Calculated properties

Compound & Symmetry & Functional & Lattice constant a [Å] & Lattice constant b [Å] & Lattice constant c [Å] \\
\hline
monoclinic ZrTiIr & No. 12 & DFT (r2SCAN) & 8.979 & 5.376 & 5.510 \\